Calculated properties

Within r2SCAN with semicore states, a Ga atom (bonded to 5 O at 1.88 to 2.05 Å) in amorphous indium gallium oxide with an atomic In:Ga ratio of 1:5 (defect-free, melt-quenched sample 4) (remark: such values missed their lab check; a learned potential made the glass) is found to have a nuclear quadrupole coupling constant C_Q of ⁷¹Ga of -20.0 MHz.
A Ga atom (neighbours O at 1.84, 1.90 and 1.94 Å; H at 1.56 Å; nearest metal Ga at 2.98 Å; 1.56 Å from the defect) at an O vacancy holding one H (charge +1; as H on metal; the missing O was bonded to 3 Ga; nearest metals Ga at 1.6 Å, Ga at 2.7 Å, Ga at 3.2 Å, Ga at 3.4 Å and Zn at 3.4 Å) in amorphous gallium zinc oxide with an atomic Ga:Zn ratio of 2:1 was studied in HSE06 on r2SCAN geometries (remark: such values missed their lab check; a learned potential made the glass; the sign means little, as η is near 1), where its nuclear quadrupole coupling constant C_Q of ⁷¹Ga equals -28.7 MHz and its electric field gradient asymmetry parameter equals 0.91.
A Ga atom (bonded to 5 O; 3.60 Å from the defect) at an O vacancy holding one H (charge +1; as H on metal; the missing O was bonded to 3 Ga; nearest metals Ga at 1.9 Å, Ga at 2.0 Å, Ga at 2.1 Å, Ga at 3.0 Å and Ga at 3.5 Å) in amorphous Ga-Zn oxide (Ga:Zn = 5:1) was studied in r²SCAN (remark: such values missed their lab check; a learned potential made the glass), where its nuclear quadrupole coupling constant C_Q of ⁷¹Ga equals 10.6 MHz and its electric field gradient asymmetry parameter equals 0.61.
A Ga atom (bonded to 4 O at 1.78 to 1.87 Å) in amorphous In-Ga-Zn-O (In:Ga:Zn = 1:2:1) (defect-free, melt-quenched sample 6) was studied in LAK on r2SCAN geometries (remark: such values missed their lab check; a learned potential made the glass), where its nuclear quadrupole coupling constant C_Q of ⁷¹Ga equals 31.7 MHz.
A Ga atom (bonded to 4 O at 1.82 to 1.86 Å) (the highest in coupling of 3 such) in amorphous In-Ga-Zn-O (In:Ga:Zn = 1:4:1) (defect-free, melt-quenched sample 3) was studied in r2SCAN with semicore states (remark: such values missed their lab check; a learned potential made the glass), where its nuclear quadrupole coupling constant C_Q of ⁷¹Ga equals 22.9 MHz.
A Ga atom (bonded to 4 O; 2.65 Å from the defect) at interstitial H (charge -1; as H on metal; nearest metals Ga at 1.7 Å, In at 1.8 Å, Ga at 2.7 Å, In at 3.1 Å and Ga at 3.3 Å) in amorphous indium gallium oxide with an atomic In:Ga ratio of 1:1 was studied in LAK on r2SCAN geometries (remark: such values missed their lab check; a learned potential made the glass; usually not the lowest form at this charge; includes a lasting rearrangement of the glass), where its nuclear quadrupole coupling constant C_Q of ⁷¹Ga equals -19.5 MHz.
A Ga atom (bonded to 5 O; to 6 O without the defect; 3.64 Å from the defect) at interstitial H (charge -1; as a hydroxyl; nearest metals Ga at 2.5 Å, Ga at 2.6 Å, Ga at 2.9 Å, Ga at 3.2 Å and Ga at 3.2 Å) in amorphous Ga2O3 was studied in LAK on r2SCAN geometries (remark: such values missed their lab check; a learned potential made the glass; it may ionize in a larger cell; metals trap two of the electrons), where its nuclear quadrupole coupling constant C_Q of ⁷¹Ga equals 18.0 MHz.
Within HSE06 on r2SCAN geometries, a Ga atom (neighbours O at 1.81, 1.82 and 1.85 Å; H at 1.65 Å; nearest metal Zn at 3.07 Å; 1.65 Å from the defect) at an O vacancy holding one H (charge +1; as H on metal; the missing O was bonded to 1 In, 1 Ga and 1 Zn; nearest metals Ga at 1.7 Å, Zn at 1.8 Å, In at 2.3 Å, Zn at 3.4 Å and In at 3.5 Å) in amorphous In-Ga-Zn-O (In:Ga:Zn = 5:1:3) (remark: such values missed their lab check; a learned potential made the glass) is found to have a nuclear quadrupole coupling constant C_Q of ⁷¹Ga of 15.4 MHz and an electric field gradient asymmetry parameter of 0.84.